Computed values

Q: What does r2SCAN meta-GGA give for BaIn4 [I4/mmm]?
A: The E_form is -0.51 eV atom⁻¹.

Task: estimate the r2SCAN meta-GGA result for UCo4Sn [F-43m].
Answer: E_form -0.01 eV atom⁻¹

Task: estimate the r2SCAN meta-GGA result for Pd7PtAu4 [P-1].
Answer: E_form -0.04 eV atom⁻¹

Q: What does r2SCAN+rVV10 give for AgAm2Cl8 [C2/m]?
A: The E_form is -1.88 eV atom⁻¹.